crystal & space group & system & theory & result \\
\hline
Cu2HgIn2S5 & Cm & Zn on Cu's site & the study of a defect (r²SCAN, against HSE06's band edges) & defect's formation energy in mid-gap, under the growth that favours it 0.09 eV \\
BeGeN$_2$ & Pna2$_1$ & chlorine interstitial & the study of a defect (r²SCAN, against HSE06's band edges) & defect's formation energy in mid-gap, under the growth that favours it 9.86 eV; interstitial's formation energy in mid-gap, from its element 8.14 eV \\
ordered In$_{0.875}$Al$_{0.125}$As & F$\bar{4}$3m & nitrogen interstitial & the study of a defect (r²SCAN+rVV10, against HSE06's band edges, with one trapped carrier's self-interaction removed) & defect's formation energy in mid-gap, under the growth that favours it 4.19 eV; interstitial's formation energy in mid-gap, from its element 2.05 eV \\
wurtzite InAs & P63mc & interstitial Li & the study of a defect (r²SCAN+rVV10, against HSE06's band edges) & defect's formation energy in mid-gap, under the growth that favours it -0.02 eV; interstitial's formation energy in mid-gap, from its element -0.95 eV \\
MgCdSn2As4 & I-4 & In on Sn's site & the study of a defect (r²SCAN+rVV10, against HSE06's band edges) & defect's formation energy in mid-gap, under the growth that favours it 0.54 eV \\
Ag6SiO4(SO4) & I41/amd & P on S's site & the study of a defect (r²SCAN, against HSE06's band edges) & defect's formation energy in mid-gap, under the growth that favours it 0.40 eV; defect's formation energy in mid-gap on its cheapest site, under the growth that favours it 0.40 eV \\
strontium tungsten oxide (Sr$_7$W$_4$O$_{19}$) & C2/m & phosphorus interstitial & the study of a defect (r²SCAN, against HSE06's band edges, with one trapped carrier's self-interaction removed) & defect's formation energy in mid-gap, under the growth that favours it -0.77 eV; interstitial's formation energy in mid-gap, from its element -2.58 eV \\
MgZnTe2 & P-4m2 & As on Te's site & the study of a defect (r²SCAN+rVV10, against HSE06's band edges, with one trapped carrier's self-interaction removed) & defect's formation energy in mid-gap, under the growth that favours it 0.42 eV \\
indium sulfide (InS) & I4/mmm & carbon interstitial & the study of a defect (r²SCAN, against HSE06's band edges) & defect's formation energy in mid-gap, under the growth that favours it 3.49 eV; interstitial's formation energy in mid-gap, from its element 3.49 eV \\
wurtzite-derived Mg$_2$PN$_3$ & - & silicon incorporated on the phosphorus sublattice & the study of a defect (r²SCAN, against HSE06's band edges, with one trapped carrier's self-interaction removed) & defect's formation energy in mid-gap, under the growth that favours it -0.26 eV \\
Sc2GeSe4 & Fd-3m & Ca on Sc's site & the study of a defect (r²SCAN+rVV10, against HSE06's band edges) & defect's formation energy in mid-gap, under the growth that favours it -0.14 eV \\
titanium vanadium oxide (TiV$_2$O$_7$) & Pa$\bar{3}$ & cobalt incorporated on the titanium sublattice & the study of a defect (r²SCAN, against HSE06's band edges) & defect's formation energy in mid-gap, under the growth that favours it 1.49 eV \\
Ag$_2$CdSiTeSe$_3$ & Cm & bismuth incorporated on the tellurium sublattice & the study of a defect (r²SCAN+rVV10, against HSE06's band edges) & defect's formation energy in mid-gap, under the growth that favours it 1.51 eV \\
beta-SnS & Cmcm & interstitial C & the study of a defect (r²SCAN+rVV10, against HSE06's band edges) & defect's formation energy in mid-gap, under the growth that favours it 3.30 eV; interstitial's formation energy in mid-gap, from its element 3.30 eV \\
CdGa$_4$Sb$_4$S & R3m & magnesium interstitial & the study of a defect (r²SCAN+rVV10, against HSE06's band edges) & defect's formation energy in mid-gap, under the growth that favours it 2.68 eV; interstitial's formation energy in mid-gap, from its element 0.85 eV \\
yttrium hafnium oxide (Y$_2$HfO$_5$) & Cmcm & chlorine interstitial & the study of a defect (r²SCAN, against HSE06's band edges) & defect's formation energy in mid-gap, under the growth that favours it 0.52 eV; interstitial's formation energy in mid-gap, from its element -0.68 eV \\
lanthanum gallium oxide (La$_3$Ga$_5$O$_{12}$) & Ia$\bar{3}$d & selenium interstitial & the study of a defect (r²SCAN, against HSE06's band edges) & defect's formation energy in mid-gap, under the growth that favours it 4.55 eV; interstitial's formation energy in mid-gap, from its element 4.55 eV \\
GaAlSbAs & R3m & sulfur interstitial & the study of a defect (r²SCAN, against HSE06's band edges) & defect's formation energy in mid-gap, under the growth that favours it 2.18 eV; interstitial's formation energy in mid-gap, from its element 0.65 eV \\
10H-SiC & P3m1 & Cu on Si's site & the study of a defect (r²SCAN, against HSE06's band edges) & defect's formation energy in mid-gap, under the growth that favours it 4.67 eV \\
Cu2MgSnTe4 & I-42m & interstitial Ag & the study of a defect (r²SCAN+rVV10, against HSE06's band edges) & defect's formation energy in mid-gap, under the growth that favours it 0.83 eV; interstitial's formation energy in mid-gap, from its element 0.79 eV \\
AgCuHgSnTe$_4$ & I$\bar{4}$ & iodine interstitial & the study of a defect (r²SCAN, against HSE06's band edges) & defect's formation energy in mid-gap, under the growth that favours it 2.20 eV; interstitial's formation energy in mid-gap, from its element 1.14 eV \\
cinnabar (HgS) & P3$_2$21 & hydrogen interstitial & the study of a defect (r²SCAN+rVV10, against HSE06's band edges) & defect's formation energy in mid-gap, under the growth that favours it 1.08 eV \\
Al$_2$SiTe & I$\bar{4}$2d & germanium incorporated on the tellurium sublattice & the study of a defect (r²SCAN, against HSE06's band edges) & defect's formation energy in mid-gap, under the growth that favours it 1.33 eV \\
TeS$_2$ & R$\bar{3}$m & nickel interstitial & the study of a defect (r²SCAN+rVV10, against HSE06's band edges) & defect's formation energy in mid-gap, under the growth that favours it 0.18 eV; interstitial's formation energy in mid-gap, from its element -1.20 eV \\
β-Y$_2$Si$_2$O$_7$ & - & carbon interstitial & the study of a defect (r²SCAN, against HSE06's band edges) & defect's formation energy in mid-gap, under the growth that favours it 4.63 eV; interstitial's formation energy in mid-gap, from its element 4.63 eV \\
MgO & Fm-3m & O vacancy & the study of a defect (r²SCAN, against HSE06's band edges) & defect's formation energy in mid-gap, under the growth that favours it 0.78 eV \\
ordered Mg$_{0.2}$Zn$_{0.8}$Te & P3m1 & indium incorporated on the magnesium sublattice & the study of a defect (r²SCAN+rVV10, against HSE06's band edges) & defect's formation energy in mid-gap, under the growth that favours it 0.39 eV \\
monoclinic AlNbO$_4$ & - & copper incorporated on the aluminum sublattice & the study of a defect (r²SCAN, against HSE06's band edges) & defect's formation energy in mid-gap, under the growth that favours it 1.19 eV \\
lead titanium oxide (Pb$_2$Ti$_3$O$_8$) & C2/m & nitrogen incorporated on the oxygen sublattice & the study of a defect (r²SCAN+rVV10, against HSE06's band edges) & defect's formation energy in mid-gap, under the growth that favours it 1.89 eV; defect's formation energy in mid-gap on its cheapest site, under the growth that favours it 1.89 eV \\
Cu2HgSiTe2S2 & C2 & interstitial Be & the study of a defect (r²SCAN, against HSE06's band edges) & defect's formation energy in mid-gap, under the growth that favours it 2.55 eV; interstitial's formation energy in mid-gap, from its element 0.99 eV \\
bixbyite In$_2$O$_3$ & Ia$\bar{3}$ & gallium interstitial & the study of a defect (r²SCAN, against HSE06's band edges) & defect's formation energy in mid-gap, under the growth that favours it -0.54 eV; interstitial's formation energy in mid-gap, from its element -1.17 eV \\
pyrochlore Y2Ge2O7 & Fd-3m & V on Y's site & the study of a defect (r²SCAN, against HSE06's band edges) & defect's formation energy in mid-gap, under the growth that favours it 0.74 eV \\